| crystal | space group | method | formation energy from the elements [eV/atom] |
|---|---|---|---|
| hafnium rhenium nitride HfRe2N6 | Pbcn | r2SCAN+rVV10 | -0.35 |
| KSc8Co6Te2 | P4/mmm | r²SCAN | -0.56 |
| scandium molybdenum nitride Sc2Mo6N9 | P6_3/mcm | r²SCAN | -0.99 |
| SrCd2Sb2 | P-3m1 | r2SCAN+rVV10 | -0.64 |
| calcium lutetium germanide Ca3Lu2Ge5 | Pnma | r²SCAN | -0.77 |
| chromium tin oxide CrSn4O11 | P-1 | r2SCAN+rVV10 | -1.80 |
| In2GaN3 | Cmc21 | r²SCAN | -0.27 |
| Li-Cu compound LiCu3 | I4/mmm | r²SCAN | 0.00 |